La8IrPt2C [P2/m] by r2SCAN meta-GGA => interband ε2 (3 eV) 8.0, interband ε2 (5 eV) 7.2